We ran r²SCAN on Os solute in trigonal diniobium nitride (P-31m, #162) (chemical potentials bounded by the elemental phases or spontaneous vacancy formation, competing compounds not considered) (remark: this method missed its lab check) and found that its equilibrium activation energy Q for diffusion via Nb vacancies in the Nb-rich limit, measured from its lowest-energy site is 5.46 eV and its N-rich equilibrium activation enthalpy of diffusion via V_Nb, with its most stable site as the zero of energy is 3.88 eV. We ran rev-vdW-DF2 on the band of the symmetric Ge-H stretch of GeH2 bonded to Ge and Si (one mode per cell) at the reacting site after the step Ge2H6(g) → Ge2H5* + H* (at the two atoms of one dimer (bare Si and bare Si)) on otherwise H-covered Si(001)-2×1 (2.4 nm² cell) (remark: not checked against measurements; the product may have lower forms) and found that its IIR per cell (E ⊥ surface) is 3.2 km/mol. We ran r2SCAN+rVV10 + harmonic transition-state theory on an O vacancy near the a-Al2O3/SnO(001) interface (6.0 Å into the amorphous Al2O3 from interface 1, total charge +1, reaction: H in the O vacancy → the vacancy + H on a nearby anion) (remark: one path at one site in one model; only H's modes are counted; no tunnelling; not checked against measurements) and found that its hydrogen/deuterium rate ratio of the forward reaction at 125 °C is 1.8, its hydrogen/deuterium rate ratio of the forward reaction at 400 °C is 1.6, its kr,H/kr,D at 125 °C is 3.6 and its kr,H/kr,D at 400 °C is 2.2. We ran rev-vdW-DF2 on Al(C2H5)2Cl(ads) on RuAl(110) with Al/Ru termination (remark: some starts fell apart, so it may be short-lived) and found that its intramolecular C–C bond length of the adsorbed species is 1.53 Å and its Al–Cl bond distance in the adsorbate is 2.25 Å. We ran r²SCAN on an O atom (bonded to 2 Ga and 1 Zn; to 3 Ga without the defect; 2.54 Å from the defect) at interstitial H (charge +1; as a hydroxyl; nearest metals Ga at 2.4 Å, Zn at 2.5 Å, Zn at 2.6 Å, Ga at 2.7 Å and Ga at 3.0 Å) in a-GaZnO (Ga:Zn = 2:1) (remark: such values missed their lab check; a learned potential made the glass; includes a lasting rearrangement of the glass) and found that its C_Q (e²qQ/h) of ¹⁷O is 5.20 MHz and its EFG tensor asymmetry is 0.87. When the complex formed by substitutional S on the O site and substitutional S on the O site in β-gallium oxide (charge +1, spin 1/2, on the O site with 3 Ga at a mean 1.91 Å and the O site with 3 Ga at a mean 1.91 Å, about Ci symmetry, nucleus: O with 3 Ga at 1.84 to 1.93 Å, 3.15 Å from the atom with the most spin, mean of 2 alike) is calculated with r2SCAN on HSE06 geometries (remark: this charge is never the stable one; in a test radical the isotropic part was over 25% off the all-electron value), the isotropic hyperfine parameter a for ¹⁷O is -24.4 MHz and the A_dip(¹⁷O) (A∥ = A_iso + 2A_dip) is -4.76 MHz. When the reaction Si-O + HCl → Si-Cl + H-O of one molecule with one Si-O bond in Si40O70 model of amorphous SiOₓ with x = 1.75 (one typical bond, r = 1.62 Å, θ(Si–O–Si) = 127°, nearest neighbors of attacked Si: 4 O, of leaving O: 2 Si) is calculated with transition-state theory on r2SCAN+rVV10 (remark: not checked against measurements; the glass is a bond-switching model; rough, as the saddle's unstable mode wasn't resolved; no tunnelling or back reaction), the pre-exponential factor including the ZPE term at 25 °C (log10 of the value in s⁻¹) is 10.8, the log10 of the reaction rate constant k in s⁻¹ at 400 °C, starting from the molecular precursor state beside the bond is -2.8, the log10 of the number of reactions per bond per second at 400 °C when equilibrated with the gas at 1 bar is -7.7, the pre-exponential factor including the ZPE term at 400 °C (log10 of the value in s⁻¹) is 11.0, the log10 of the reaction rate constant k in s⁻¹ at 900 °C, starting from the molecular precursor state beside the bond is 3.1 and the log10 of the number of reactions per bond per second at 900 °C when equilibrated with the gas at 1 bar is -2.2. When Ti on Si's site near the interface of pseudomorphic Si0.75Ge0.25 on Si(001) (2.1 Å from interface 1 on the Si0.75Ge0.25 side, site with 4 Si neighbors) is calculated with HSE (remark: one site in one model), the defect transition level (0/-1) above EV of Si0.75Ge0.25 is 0.62 eV, the thermodynamic transition level (0/-1), energy below the conduction band edge of Si0.75Ge0.25 is 0.30 eV, the Fermi energy relative to the Si VBM at which charge states 0 and -1 are equally stable is 0.88 eV and the depth of the (0/-1) transition level below the Si conduction band edge is 0.25 eV. When W on Al's site in wurtzite AlN (P63mc) (charge +2, spin 1/2, about Cs symmetry, nucleus: Al with 4 N at 1.87 to 1.96 Å, 3.23 Å from the atom with the most spin) is calculated with r2SCAN on HSE06 geometries (remark: the isotropic part lacks core polarization), the isotropic hyperfine parameter a for ²⁷Al is 28.5 MHz and the ²⁷Al anisotropic hyperfine constant b (A∥ = a + 2b) is 2.88 MHz. When the reaction Al(N(CH3)2)Cl* → AlCl* + N(CH3)2* on Al/Cu-terminated θ-CuAl2(101) is calculated with rev-vdW-DF2, the d(Al–N) at the transition state for the bond being cleaved is 3.06 Å, the ν_imag of the transition state (magnitude, slab frozen) is 14 cm-1, the q_ads(TS), net Bader charge is -0.49 e and the ZPE(TS) − ZPE(reactant state) is -0.05 eV. When the complex formed by substitutional Y on the Zr site and substitutional N on the O site in m-zirconia (charge +1, spin 1/2, on the O site with 3 Zr at a mean 2.09 Å, about C1 symmetry, nucleus: O with 1 N at 1.38 Å and 3 Zr at 2.29 to 2.32 Å, 1.38 Å from the atom with the most spin) is calculated with r2SCAN on HSE06 geometries (remark: in a test radical the isotropic part was over 25% off the all-electron value), the isotropic hyperfine parameter a for ¹⁷O is -24.3 MHz and the A_dip(¹⁷O) (A∥ = A_iso + 2A_dip) is -22.8 MHz. We ran r2SCAN+rVV10 on an isolated Bi adatom at a close-packed step edge of Ta(110) (remark: the program warned about an electronic state; the slab's magnetism may be an artefact) and found that its energy change for attachment to the step from the lower terrace, relative to the terrace site is -0.760 eV. We ran r²SCAN on Zr on C's site in C (Fd-3m) (net spin 1 μB at charge +1 and 0 μB at charge 0) (remark: such barriers missed their lab check, and real ones can be far lower) and found that its hole capture barrier Eb (classical, CCD, initial charge state q = 0) is 0.01 eV and its Eb (Marcus), hole capture, q = 0 is 0.01 eV. We ran ωB97M-V//ωB97X-D3(BJ) on the gas-phase dissociation TiCl3(dmae)⁺ (rearranged) → TiCl3⁺ + dmae (dmae: 2-dimethylaminoethoxo) (remark: not checked against measurements) and found that its energy of dissociation at 0 K is 5.20 eV. When H2O2* → OOH* + H* on Ir(111) with 2.5 Me-amd per nm² (1.61 nm² cell, Me-amd: N,N'-dimethylacetamidinate) is calculated with harmonic transition-state theory on optB88-vdW//rev-vdW-DF2 (remark: the same calculation in rev-vdW-DF2 missed its lab check on clean surfaces' barriers; an adsorbed state may be short-lived), the log10 of the reverse rate constant in s⁻¹ at 300 °C, per site at unit coverages is 8.3. When rutile GeO2:Ti (P42/mnm) with Ti_Ge on 2.08% of Ge sites, 7.5×10²⁰ cm⁻³ (neutral dopants arranged periodically, fixed undoped r2SCAN cell, without spin-orbit interaction) is calculated with LAK on r2SCAN geometries (remark: not checked against measurements), the number of mobile carriers per dopant in the bands of the host is 0.00.